Ta5WSi8 (Amm2) was studied in PET-OMAD-S (machine-learned potential) (remark: without LO-TO splitting), where its highest-frequency Γ mode without LO–TO splitting equals 348 cm^-1.
HgNiPt4 (P4/mmm) was studied in DFT-LDA, where its lowest zone-centre optic mode frequency (negative when imaginary) equals 52.69 cm^-1.